{"compound": "pristine MgO (100) facet", "system": "surface Mg atom (bonded to 4 O, and to F of the adsorbate; 0.1 Å below the adsorbate-free surface's top heavy atom) beside reacted hexafluorobutadiene (split into C4F5 (on Mg and O) and F (on Mg)), coverage 0.71 per nm²", "method": "PBEsol ΔSCF on r2SCAN+rVV10 geometries", "remark": "its lab check passed, but had no case like this; its calibration, in a metal, may not carry over; other products may be lower", "Mg 2p3/2 BE (vs. E_vac of the adsorbate-free surface, one-point calibration to experiment) [eV]": 54.19}